TASK run on Ga2Sb4N3P3 (P3m1) finished: DOS near EF (about ±0.4 eV) = 0.345 states/eV per atom